Calculated properties

Q: What does SevenNet-0 (machine-learned potential) give for Co$_2$AgAl$_3$ (Cm, No. 8)?
A: The lowest ω$_{opt}$(Γ) (< 0 if imaginary) is 91.86 1/cm.

Q: What does PET-MAD-S 1.6 (machine-learned potential) give for AlNb3 (Fm-3m)?
A: The lowest ω$_{opt}$(Γ) (< 0 if imaginary) is 131.1 1/cm.